orthorhombic lithium peroxide in Cmce by TASK → hole eff. mass (directional harmonic avg.) 1.984 mₑ
monoclinic Y5ScNi2Zn4 in C2/m by r2SCAN+rVV10+SOC → DOS within ~0.4 eV of EF 0.637 states/eV per atom
tetragonal Sc5RhZn4 in P4/mmm by TM (remark: doubtful: it includes the strain energy of another functional's geometry) → formation energy -0.47 eV per atom
hexagonal Sc2InTe in P63/mmc by HSE06 → V/N 25.3 Å³ per atom
monoclinic MgCd2Te3 in Cm, Cm configuration by MN12-SX → calculated band gap Eg 1.98 eV
tetragonal Ru2Ir9Co in P4/mmm, +1.2% isotropic strain within the (001) plane by PET-OMat-S (machine-learned potential) → V/N 14.3 Å³ per atom
rhombohedral CaBi2TiO6 in R3, at 4 gigapascals by TPSSh → calculated direct band gap 3.942 eV
trigonal Ga2BNAs2 in P3m1 by r2SCAN (remark: doubtful: the result may have an error that comes from the set-up or the analysis) → mean distance between the B site and its first-shell neighbors 2.011 Å